Task: estimate the r2SCAN result for V2AlC (space group P63/mmc) (MAX-phase structure, in tension along [10-10], other stresses relaxed).
Answer: transverse strain ε$_⊥$ orthogonal to [-12-10] and the load under an applied tensile strain of 30% -9.1 % and transverse strain ε$_⊥$ orthogonal to [-12-10] and the load under an applied tensile strain of 32.5% -10.2 %

Task: estimate the LAK on r2SCAN geometries result for an In atom (bonded to 6 O; to 5 O without the defect; 3.77 Å from the defect) at interstitial H (charge -1; as H on metal; nearest metals Ga at 1.8 Å, In at 1.9 Å, Ga at 2.8 Å, Ga at 3.0 Å and Zn at 3.2 Å) in amorphous InGaZnO_x (In/Ga/Zn molar ratio 1/4/1) (remark: such values missed their lab check, which had only other elements; a learned potential made the glass; usually not the lowest form at this charge).
Answer: ¹¹⁵In quadrupole coupling C_Q (eQV_zz/h) 422 MHz